DFT results

compound  symmetry  case  method  remark  result
Ni3Pt4Sn(001) surface  I4/mmm  half a layer of NiSn termination above 2 Pt  DFT-r2SCAN  -  local magnetic moment of the topmost Ni atoms 0.80 Bohr magnetons
AgAlP2S6  Fdd2  -  r2SCAN with HSE06 band edges  -  p-type Fermi-level pinning energy relative to the valence band maximum 0.54 eV; depth of the n-type pinning level below E_C 1.68 eV
BN  F-43m  S_{N}–v_{N} complex  DFT-r2SCAN  S_N–v_N can rearrange into a lower defect; at or just beyond a band edge in HSE06  trap level E_t − E_v (+2/+3) -0.73 eV
Mn3Al5(101) surface  I4/mmm  Al termination above Mn, Al and Mn and, on the other side, Al termination above Al and Mn  DFT-r2SCAN  -  average surface formation energy 1.77 J m-2; average isotropic surface stress (positive = tensile) 1.2 N/m
LaIr3B2(10-10) surface  P6/mmm  half a layer of LaIr termination above B  DFT-r2SCAN  -  workfunction 3.28 eV
ZnAu2F8(010) surface  P2_1/c  F termination above AuF2 (out of AuF3), F (out of AuF3) and Zn  DFT-r2SCAN  -  outward relaxation of surface F atoms relative to the slab center -0.14 Å
ordered Cu2Cd0.5Zn0.5SnS4  P-42m  N_{S} center, 4n site at (0.26, 0.26, 0.63), growth conditions most favorable to the defect  r2SCAN with HSE06 band edges  -  energy of formation for net charge 0 with the electron chemical potential at the VBM 3.26 eV; energy of formation for net charge -1 with the electron chemical potential at the VBM 3.32 eV
NiPdAs  P-62m  (10-10) surface, ending in Pd over As  DFT-r2SCAN  -  workfunction 4.77 eV
kesterite Cu2ZnSnS4  -  vanadium dopant on a Sn site  r2SCAN with HSE06 band edges  -  trap level E_t − E_v (0/+1) 0.45 eV; trap depth E_c − E_t (0/+1) 0.86 eV; trap level E_t − E_v (-1/0) 0.81 eV; trap depth E_c − E_t (-1/0) 0.50 eV
Bi4O3(BO3)2  P2_1/c  -  DFT-r2SCAN  -  shortest B–O bond length 1.37 Å; shortest Bi–O bond length 2.14 Å
BaGa2As2(100) surface  P2_1/c  Ba termination above As, from the bulk band edges  r2SCAN+rVV10  -  electron affinity (EA) 1.33 eV
MnTe2  P-3m1  -  r2SCAN+rVV10  -  layer thickness between outermost atomic planes 3.15 Å; single-layer strain on separation from the parent crystal -3.2 %; interlayer distance in the bulk crystal 5.94 Å; shortest distance between atoms in adjacent layers 3.71 Å
antiperovskite La3InN(110) surface  Pm-3m  half a layer of La termination above LaInN  r2SCAN+rVV10  -  surface energy σ 1.18 J m-2
cubic diamond (C)  -  B_{C}–B_{C} complex  DFT-HSE06  -  E_b (positive if bound) for B_{C} (q = -1) + B_{C} (q = -1) + 2 h⁺ ⇌ (B_{C}–B_{C}) (q = 0) 1.80 eV; E_b (positive if bound) for B_{C} (q = -1) + B_{C} (q = -1) + h⁺ ⇌ (B_{C}–B_{C}) (q = -1) 0.45 eV; E_b (positive if bound) for B_{C} (q = -1) + B_{C} (q = -1) ⇌ (B_{C}–B_{C}) (q = -2) -2.28 eV
AgNiSbS3  P212121  Ag on Ni's site  r2SCAN with HSE06 band edges  -  number of unpaired electrons per defect of charge +1 0.00; number of unpaired electrons per defect of charge 0 1; number of unpaired electrons per defect of charge -1 0.00
PdIn(111) surface  Pm-3m  Pd termination above In  DFT-r2SCAN  -  workfunction 4.43 eV